Simulation summary

Crystal, Symmetry, Case, Method, Remark, Result
chromium heminitride, P-31m, "neutral N vacancy (V_N), Wyckoff position 2d (1/3, 2/3, 0.5), N-rich conditions", r²SCAN, -, unrelaxed E_form 1.78 eV; change in total magnetization 1.3 μB
Be₂Ge₂As₃P, C2, "neutral As vacancy (V_As), 4c site (0.25, 0.24, 0.22), under As-rich conditions", r²SCAN, -, unrelaxed E_form 3.34 eV
L21 Cu₂TiAl, -, "neutral Cu vacancy (V_Cu), μ_Cu at the Cu-rich limit", r²SCAN, -, unrelaxed E_form 1.06 eV; change in total magnetization 0.0 μB
Ag2CdSnSe2S2, Fmm2, "neutral Sn vacancy, Sn-rich", r2SCAN+rVV10, ends as Se on Sn's site beside a vacancy of Se, unrelaxed E_form 5.49 eV; change in total magnetization 0.0 μB
GaAl2As3, Cc, "neutral As vacancy, site 4a at 0.37 0.42 0.12, As-rich", r²SCAN, -, unrelaxed E_form 4.52 eV; change in total magnetization 1 μB
Sc₃AgAu₂, P4/mmm, "neutral Au vacancy (V_Au), μ_Au at the Au-rich limit", r²SCAN, -, unrelaxed E_form 2.22 eV; change in total magnetization 0.0 μB
BaAg₂GeS₄, I-42m, "neutral Ba vacancy (V_Ba), μ_Ba at the Ba-rich limit", r²SCAN, -, unrelaxed E_form 6.16 eV; change in total magnetization 0.0 μB
aluminum orthotantalate, C2/m, "neutral Al vacancy (V_Al), μ_Al at the Al-rich limit", r²SCAN, -, unrelaxed E_form 15.05 eV; change in total magnetization 1 μB